AlInGaBSb2As2 (Pm) by LAK (remark: doubtful: it includes the strain energy of another functional's geometry) → ΔH<sub>mix</sub> relative to AlInGaBAs<sub>4</sub> (Pm) and AlInGaBSb<sub>4</sub> (Pm) 33.27 meV per atom